With PET-MAD-S 1.6 (machine-learned potential), we obtain for Si5C3 in P-43m an energy of mixing from C and Si in the Fd-3m structure of 135.1 meV/atom.

With MEAM (force field), we obtain for SiC3 in P-4m2, #115 (remark: doubtful: the cell and its end members may not have kept one structure) an energy of mixing from C and Si in the Fd-3m structure of -33.68 meV/atom.

Calculations on Si7C in P-43m, #215 with MS2 yield an energy of mixing from C and Si in the Fd-3m structure of 194.6 meV/atom.

With PBEsol, we obtain for 3C-SiC an energy of mixing from C and Si in the Fd-3m structure of -254.9 meV/atom.